DFT-PBE predicts that the InGaO3(10-11) surface (space group R-3) (8.6 Å slab) has an ionization energy of 6.44 eV.